Calculated properties

When a surface Ni atom (bonded to 4 Si, and to Cl and Ta of the adsorbate; 0.4 Å above the adsorbate-free surface's top heavy atom) beside reacted TaCl5 (split into Cl3Ta (on Ni and Si) and 2 × Cl (on Si)) on bare NiSi(010), in the setting Pnma, whose b is the shortest axis (coverage 0.89 per nm²) is calculated with r²SCAN ΔSCF on r²SCAN+rVV10 geometries (remark: its lab check passed, but had no case like this; the thin slab distorts; the surface is metastable, as it has a lower form; other products may be lower), the core-level Ni 2p3/2 binding-energy shift (relative to the substrate's own line) is -0.78 eV, the initial-state part of the Ni 2p3/2 shift (relative to the substrate's own line) is -0.76 eV and the final-state (screening) part of the Ni 2p3/2 shift (relative to the substrate's own line) is -0.02 eV.